First-principles data

DFT-PBEsol predicts that SiPdGe (P-62m) has a lowest zone-centre optic mode frequency (negative when imaginary) of -74.21 cm^-1.
DFT-r2SCAN predicts that Ge4C (C2/m) has an electronic density of states near the Fermi level (within about 0.2 eV) of 0.047 states/eV per atom.
BEEF-vdW gives KAu2P2 (I4/mmm) a cell volume per atom of 21 Å³ per atom.
r²SCAN+D3(BJ)-ATM predicts that Rb2TeBr3Cl3 (Cm) (remark: doubtful) has an electron effective mass m* of 0.54 m₀.
DFT-HSE06 gives Ba2AlNbO6 (P4/mmm) a calculated Eg^dir of 2.171 eV.
DFT-r2SCAN gives Al3P2As (P3m1) (external pressure of 1 GPa) a lattice parameter a of 3.902 Å, a unit cell dimension c of 9.559 Å, a crystallographic density Dx of 2.869 g/cm³, a nearest-neighbor distance averaged over all atoms of 2.373 Å, a shortest As–X distance (X in the first shell) of 2.414 Å and a maximum first-shell As–neighbour separation r_max of 2.443 Å.
DFT-r2SCAN predicts that YRu2Ge2 (I4/mmm) has an enthalpy of formation of -0.7 eV per atom.
DFT-HSE06 predicts that Rb2NaP (P63/mmc) (-1.5% biaxial strain in the (0001) plane) has a calculated Eg^dir of 0.833 eV, an elastic strain energy of 1.616 meV atom⁻¹ and an average in-plane stress (tensile positive) of -0.509 GPa.